DFT results

We ran RPBE//rev-vdW-DF2 on H2 adsorbed on Mo(110) precovered with 8.9 Cl per nm² (1.12 nm² cell) (remark: the same calculation in rev-vdW-DF2 missed its lab check on clean surfaces; it may split as it lands; it binds differently on the clean surface) and found that its change in adsorption energy from the clean surface (positive if weaker) is 0.26 eV. We ran optB88-vdW//rev-vdW-DF2 on SiH3SiH2 adsorbed on Ru(0001) precovered with 1.9 acac per nm² (1.59 nm² cell, acac: acetylacetonate) (remark: the same calculation in rev-vdW-DF2 missed its lab check on clean surfaces; an adsorbate has partly split; an adsorbed state may be short-lived; the clean surface's cell may differ in width) and found that its change in adsorption energy from the clean surface (positive if weaker) is 0.38 eV.